Calculations on the reaction Ir(cod)(Cp)* → Ir(cyclo[CCHCHCHCH])(cod)* + H* on Ir(211) precovered with 5.5 H per nm² (1.82 nm² cell, cod: 1,5-cyclooctadiene) with rev-vdW-DF2 (remark: this method missed its lab check on clean surfaces' barriers; the barrier may be far too high, as the path may not begin at the reactant's lowest pose; the clean surface's value is doubtful) yield a TS energy shift, covered minus clean surface, gas-referenced of 0.94 eV.
Calculations on the surface step Pt(CH3)2(CO)2* + O* → Pt(CH3)2(CO)* + CO2* on the (111) face of platinum with harmonic transition-state theory on optB88-vdW//rev-vdW-DF2 (remark: the same calculation in rev-vdW-DF2 missed its lab check on barriers) yield a log10 of the forward rate coefficient in s⁻¹ per surface site at 200 °C, for unit coverages of the reactants of 1.9, a log10 of the forward rate coefficient in s⁻¹ per surface site at 300 °C, for unit coverages of the reactants of 3.8, a log10 of the forward rate coefficient in s⁻¹ per surface site at 400 °C, for unit coverages of the reactants of 5.2 and a base-10 logarithm of the per-site reverse rate constant in s⁻¹ at 300 °C and unit coverages of -2.5.
With DFT (LDA), we obtain for a bilayer of MoSiGeN4 (N-Si-N-Mo-N-Ge-N from the bottom) on MoSiGeN4 (N-Ge-N-Mo-N-Si-N from the bottom) sliding from AbBcBbA BcCaCcB to AbBcBbA CaAbAaC stacking (site letters run upward through the stack, cations lowercase and anions uppercase) (remark: the same calculation in r2SCAN+rVV10 missed its lab check) a shear domain wall width (Frenkel-Kontorova model) of 7.08 nm.
Calculations on the removal of one surface atom as ZnCl2(g) on reorganized amorphous InGaZnO4 surface with OH termination after HCl adsorption to a coverage of 5.2 nm⁻² (in-plane supercell area: 1.16 nm2) with HSE06//r2SCAN+rVV10 (remark: not checked against measurements; a rebuilt layer, which a real surface needn't reach; an upper bound; one patch of a glass that a learned potential made) yield a lowest removal energy found among the sites, with any ligands supplied by the surface of 2.07 eV.
Calculations on Cr at the W site of a free-standing 2H-phase Janus WSSe monolayer with r2SCAN+rVV10 (remark: such values missed their lab check) yield a charge-state transition level (+1/0) referenced to the VBM of -0.28 eV, a charge-state transition level (+1/0) under the CBM of 2.13 eV, a (+1/0) charge transition level relative to the vacuum level of -5.94 eV, a charge-state transition level (0/−1) referenced to the VBM of 1.60 eV, a charge-state transition level (0/−1) under the CBM of 0.25 eV and a (0/-1) charge transition level relative to the vacuum level of -4.06 eV.
Calculations on an N atom (in C4H13N2OTi; bonded to 2 C and Ti, and to Ta of the surface) of the adsorbed product of the step O-Ti(NMe2)3* + H2O → O-Ti(NMe2)2(OH)* + HNMe2 (earlier: Ti(NMe2)4 binds at O-H and loses NMe2 as HNMe2) on amorphous Ta2O5 with 4.7 OH per nm² (coverage 0.79 per nm²) with r2SCAN on r2SCAN+rVV10 geometries (remark: one small patch, and a learned potential made the glass; the surface is metastable, as it has a lower form; the product may have lower forms) yield a ground-state partial charge on N from Bader analysis of -1.27 e, a net Bader charge of the core-ionized nitrogen atom, core-hole charge included of -1.20 e and a gain in QTAIM electron population of the adsorbate due to the core hole (exaggerates the charge transfer) of 0.27.
With optB86b-vdW on r2SCAN geometries, we obtain for Mn migration by the vacancy mechanism in NbC [Fm-3m] (on C's site, paired with a vacancy of C) (remark: not checked against measurements; activation energies built on it missed their lab check) a migration barrier in all three dimensions of 2.01 eV and an E_saddle,max (solute hops) − E_min (solute–vacancy pair) of 0.92 eV.
With DFT (r2SCAN), we obtain for Cu diffusion along the coincidence interface of Ru(0001) with Ti(0001) (commensurate 16:13 supercell, rotated 13.9°, with Ti strained 2.2%/2.2%) (remark: this method missed its lab check; an idealized interface; metastable, as the host can rebuild around the defect) a ΔE_seg (reference: most stable solute site in bulk Ru, negative = segregation favored) of -0.61 eV.
Calculations on acid-promoted Ge-O bond hydrolysis of GeF3-OSi(OH)3 by H3O⁺ in aqueous solution (cluster model of Ge silicate) (3 additional explicit water molecules, 1 M etchant, associative mechanism) with ωB97M-V/SMD//B3LYP-D4 (remark: this method missed its lab check) yield a gas-phase electronic contribution to ΔG‡ at 25 °C of -6.5 kJ mol⁻¹, a ΔΔG‡_solv (continuum model, 25 °C) of -27.3 kJ mol⁻¹, a ΔZPE term of the free-energy barrier ΔG‡ at 25 °C of 7.7 kJ mol⁻¹, a thermal enthalpy contribution to the Gibbs free energy of activation at 25 °C of -5.4 kJ mol⁻¹ and an entropic component of the activation free energy (−TΔS, 25 °C) of 67.2 kJ mol⁻¹.
With rev-vdW-DF2 on r2SCAN+rVV10 geometries, we obtain for the reaction Si-O + HCl → Si-Cl + H-O of one molecule with one Si-O bond in amorphous SiO2 of ordinary density, built by bond switching (at one 1.64 Å bond picked for a low transition state, with the attacked Si bonded to 4 O, and the leaving O to 2 Si at an angle of 113° to the bond) (remark: the same calculation in r2SCAN+rVV10 missed its lab check on reaction energies; the glass is a bond-switching model) an energy change on reaction, starting from the free gas and the gas-free glass (negative when favoured) of 0.44 eV.
With DFT (PBEsol), we obtain for rutile TiO2 with 2 Ga for Ti and 1 W for Ti in 16 formula units (lowest arrangement found, stress-free, space group Fmm2, the ideal rutile cell's axes a ≤ b) (remark: not checked against measurements; undoped rutile TiO2 comes out much too soft; includes local shifts around the defects) a mean polar displacement Δ_Ti along a of 0.000 angstrom, an average b-axis polar displacement of titanium atoms of 0.000 angstrom and a mean Ti polar displacement along the c axis of 0.020 angstrom.
Calculations on the etch step (*N)2(*NH)Si(OH) + HF(g) + NH3(g) → (*N)2SiF(OH)···*NH2 + NH3(g) (HF adding across the Si-N back bond (to *NH), with NH3 as the proton's relay) on β-Si3N4(0001) with 6.0 OH and 6.0 NH per nm² (1.50 nm² cell) with r2SCAN+rVV10 (remark: the surface is metastable, as it has a lower form) yield a ZPVE term in ΔE_r (sep. reactants → sep. products) of 0.16 eV.
Calculations on the yttrium-vacancy pair (Y_Ca–V_F) in fluorite calcium difluoride (ground-state structure at each charge state q) with DFT (r2SCAN) (remark: not checked against measurements) yield a lowest principal value of the force dipole tensor at defect charge q = 0 (positive when it dilates the crystal) of 1.5 eV, a P_2 (q = 0), elastic dipole tensor eigenvalue with P_1 ≤ P_2 ≤ P_3 (positive for expansion) of 1.5 eV and a largest eigenvalue of the defect force-dipole tensor at charge 0 (positive when the defect expands the lattice) of 2.1 eV.
With LAK on r2SCAN geometries, we obtain for an O atom (bonded to 2 Ga and 1 Zn; 3.89 Å from the defect) at interstitial H (charge -1; as a hydroxyl; nearest metals Zn at 2.5 Å, Ga at 2.7 Å, In at 2.7 Å, Zn at 2.7 Å and In at 2.9 Å) in amorphous In-Ga-Zn-O (In:Ga:Zn = 3:1:1) (remark: such values missed their lab check; a learned potential made the glass; it may ionize in a larger cell; metals trap two of the electrons, and in HSE06 such forms are almost never as stable as charge +1) a ¹⁷O NMR quadrupolar coupling parameter C_Q of 5.41 MHz.
With DD-PBE0 on HSE06 geometries, we obtain for a chromium-for-aluminum substitution (Cr_Al) in w-aluminium nitride (charge +1, spin 1, about C3v symmetry, nucleus: N with 1 Cr at 1.86 Å and 3 Al at 1.93 to 1.94 Å, 1.86 Å from the atom with the most spin, mean of 3 alike) a ¹⁴N Fermi contact hyperfine constant of -3.94 MHz, an axial part b of the ¹⁴N hyperfine interaction (A∥ = a_iso + 2b) of -1.17 MHz, an e²Qq/h (¹⁴N) of 0.71 MHz and a net spin within the atom's Voronoi cell of -0.015 electrons.
Calculations on Au_i migration in α-quartz germanium(IV) oxide [P3121] (path: the lowest for long-range travel along one line, charge +1) with DFT (PBEsol) (remark: a rival form or path lies close; not checked against measurements) yield a migration volume (positive if pressure raises the barrier) of 4.0 Å^3, a ∂E_m/∂ε_biax in the (001) plane, tensile strain positive of -19 meV/%, a minimum strain derivative of the migration barrier over orientations, uniaxial stress along [100] (tensile strain positive) of -44 meV/% and a highest change in migration barrier per unit tensile strain over all orientations, uniaxial stress along [100] of 26 meV/%.
With hybrid DFT (HSE06), we obtain for Ca on Ga's site next to Zn on Ga's site in beta-Ga2O3 [C2/m] (charge -1, spin 1/2, on the Ga site with 4 O at a mean 1.84 Å and the Ga site with 6 O at a mean 2.00 Å, about C1 symmetry, nucleus: O with 1 Ga at 1.86 Å, 1 Zn at 1.97 Å and 1 Ca at 2.24 Å, with the most spin) a ¹⁷O A-tensor eigenvalue of smallest magnitude of 63.0 MHz, an oxygen-17 hyperfine interaction tensor eigenvalue with the middle absolute value of 64.9 MHz, a largest-magnitude principal value of the ¹⁷O hyperfine tensor of -305 MHz and a core correction A_1c to the ¹⁷O Fermi-contact hyperfine coupling of 104 MHz.
With binary-encounter-Bethe (BEB) theory on G0W0 levels//ωB97X-D3(BJ), we obtain for gaseous NEtMe (name: ethylmethylaminyl radical) (remark: not checked against measurements) a σ_ion (total, electron impact, 10 eV) of 0.0232 Å², a σ_ion (total, electron impact, 12 eV) of 0.323 Å², a σ_ion (total, electron impact, 15 eV) of 1.19 Å², a σ_ion (total, electron impact, 20 eV) of 3.59 Å², a σ_ion (total, electron impact, 30 eV) of 7.27 Å² and a σ_ion (total, electron impact, 50 eV) of 10.4 Å².
With r2SCAN ΔSCF, we obtain for an O atom (bonded to 1 Hf at 2.04 Å and 2 Zr at 2.15 to 2.16 Å; 3.3 Å from the defect's centre; 3.6 Å into the orthorhombic Hf0.5Zr0.5O2 from the electrode's outer plane that the polarization points towards) at an O vacancy (2.0 Å into the orthorhombic Hf0.5Zr0.5O2 from the electrode's outer plane that the polarization points towards) in a stack of orthorhombic Hf0.5Zr0.5O2 film between (001)-oriented tungsten electrodes (remark: atoms' shifts narrowly missed their lab check; one small model of the interface) an O 1s chemical shift relative to the same atom in the absence of the defect of -0.43 eV.
Calculations on Be migration by the vacancy mechanism in V2AlC [P63/mmc] (on Al's site, paired with a vacancy of Al) with optB86b-vdW on r2SCAN geometries (remark: not checked against measurements) yield a vacancy–solute binding energy, positive for attraction of -0.07 eV.
With hybrid DFT (HSE06), we obtain for a Ge dangling bond backed by two Si and one Ge near the interface of SiO2 on relaxed Si0.75Ge0.25(001) (0.9 Å into the Si0.75Ge0.25 from interface 1, total charge 0, reaction: Ge-H → bare Ge + H in a nearby bond) (remark: one path at one site in one model; more than one step, with one saddle converged; this method missed its lab check) a forward activation energy of 2.19 eV.
Calculations on substitutional Ni on the Al site at the Σ7(321)[-111] symmetric tilt grain boundary in CsCl-type RuAl (areal solute density 3.0 atoms/nm²) with DFT (r2SCAN) yield a minimum Ni-Ru internuclear distance of 2.49 angstrom, a minimum Ni-Al internuclear distance of 2.53 angstrom, a Bader partial charge on the Ni solute of -0.22 e and a change in grain boundary normal expansion with respect to the clean boundary of -0.12 angstrom.
With r2SCAN+rVV10, we obtain for the etch step (*Si)2(*SiH)Si(NH2) + HF(g) + HF(g) → (*Si)2(*SiH)SiF + HF(g) + NH3(g) (HF replacing NH2, with a second HF as the proton's relay) on Si(100)-(2×1) surface with one NH2 and one H per dimer (all NH2 on the same side of the dimer row) (lateral cell size: 1.18 nm²) (remark: this method missed its lab check on barriers; a higher saddle may lie on the way; the saddle covers only a later part of the step; the saddle covers only part of the step) a reverse barrier from the adsorbed products of 0.26 eV.
Calculations on an O atom (bonded to 1 In, 1 Ga and 2 Zn; 3.24 Å from the defect) at interstitial H (charge -1; as H on metal; nearest metals In at 1.8 Å, In at 1.9 Å, Zn at 3.0 Å, In at 3.2 Å and Ga at 3.2 Å) in amorphous In-Ga-Zn-O (In:Ga:Zn = 3:2:1) with LAK on r2SCAN geometries (remark: such values missed their lab check; a learned potential made the glass; usually not the lowest form at this charge; includes a lasting rearrangement of the glass) yield a ¹⁷O NMR quadrupolar coupling parameter C_Q of 2.22 MHz.
Calculations on Fe at the coincidence interface of Mo(110) with bcc Ta(110) (one solute atom per 0.63 nm², matched at 9:8 surface cells, rotated by 19.5°, Ta strained by 1.1% and 1.1%) with DFT (r2SCAN) (remark: this method missed its lab check; an idealized interface, with no sites tried inside the Ta; an atom of the conductor has entered the other material) yield a Δ(2γ_int) per solute atom in the Rice-Wang model, solute on the Ta fracture surface (negative = embrittling) of -0.69 eV and a change in work of separation per unit area (solute on the Ta fracture surface) of -0.18 J/m2.
With PBE0-D3(BJ)/SMD//B3LYP-D4, we obtain for the Si(NH2)(OH)2-NHSiH3 + NH4⁺/HF2⁻ reaction in water (Si–N cleavage, silicon nitride cluster model) (microsolvated by 3 additional H2O, c(preassociated etchant) = 1 mol/L, competing associative path, not the lowest path found) (remark: this method missed its lab check; ωB97M-V's Si-N barriers are far below those from measured etch rates) a Δ‡G at 25 °C (greatest increase from the reactants or any preceding local minimum) of 59.2 kJ mol⁻¹.
With HSE06 on r2SCAN geometries, we obtain for a Ga atom (bonded to 4 O at 1.81 to 1.88 Å) in amorphous In-Ga oxide (In:Ga = 3:1) (defect-free, quenched sample 5) (remark: such values missed their lab check; a learned potential made the glass) a gallium-71 quadrupolar coupling C_Q of 14.4 MHz.
Calculations on HF attack with H3O⁺ on the Ge-Ge bond of GeH(GeH3)2-GeH3 in aqueous solution (germanium cluster model) (dissociative (D) path, 3 added explicit waters, 1 M preassembled etchant) with ωB97M-V/C-PCM//B3LYP-D4 (remark: this method missed its lab check; ωB97M-V's barriers for Ge and SiGe are far above those from measured etch rates) yield a Δ‡G at 25 °C (greatest increase from the reactants or any preceding local minimum) of 201.5 kJ mol⁻¹ and a log10 k (Eyring, per bond, k in s⁻¹, 25 °C, 1 M preassociated etchant) of -22.5.
Calculations on one impact of a neutral 15 eV Ar atom on (100) face of Si0.5Ge0.5 with a dimer reconstruction of 2×1 periodicity and one chemisorbed chlorine per dimer atom (normal incidence, impact parameter 0.53 Å to Cl (2.0 Å above the top) and 1.22 Å to Ge (at the top), slab at 0 K, depths below the host's highest atom, negative above it) with r2SCAN molecular dynamics (remark: one trajectory, not a mean) yield a slab kinetic energy at 60.1 fs of 8.70 eV, a slab kinetic energy at 74.8 fs of 6.62 eV, a slab kinetic energy at 92.8 fs of 4.13 eV, a slab kinetic energy at 107.8 fs of 3.51 eV, a slab kinetic energy at 137.8 fs of 4.11 eV and a slab kinetic energy at 152.8 fs of 3.69 eV.
Calculations on the reaction SiH2Cl2* → SiH2Cl* + Cl* on Si-terminated TaSi2(10-12) precovered with 9.2 Cl per nm² (periodic surface cell of 1.53 square nanometres) with optB88-vdW//rev-vdW-DF2 (remark: not checked against measurements; the surface itself rearranges; the layer rearranges into a lower form than its reference; it may split as it lands; the layer rearranges into a higher form than its reference, and a lower one may exist; an adsorbed state may be short-lived; the layer has a lower arrangement that the search missed; may include a further rebuilding of the surface; the layer is metastable) yield a reaction energy E_rxn, non-interacting separate adsorbates of 1.25 eV.
Calculations on an intermediate in the gas-phase exchange of ligands between RuF5 and Al(CH3)2Cl to give RuClF4 and Al(CH3)2F (quartet, with both the old and the new bonds) with ωB97X-D3(BJ) yield a Ru–F separation for the bond that undergoes scission in the reaction of 2.13 angstrom, a Mayer bond order of the Ru–F bond broken in the reaction of 0.32, an Al–Cl separation for the bond that undergoes scission in the reaction of 2.30 angstrom, a Mayer bond order of the Al–Cl bond broken in the reaction of 0.64, a d(Ru–Cl) for the bond formed by the reaction of 2.42 angstrom and a Mayer bond order of the Ru–Cl bond formed in the reaction of 0.65.
Calculations on the reaction Mo(C6H6)(CO)3* → Mo(C6H6)(CO)2* + CO* on Mo(110) precovered with 9.1 CO per nm² (1.75 nm² cell) with rev-vdW-DF2 (remark: this method missed its lab check on clean surfaces' barriers; the barrier may be too high, as the path starts above the reactants' lowest state; any barrier to entering the layer is left out) yield an energy of the activated complex relative to the reactant in the gas phase of -3.01 eV.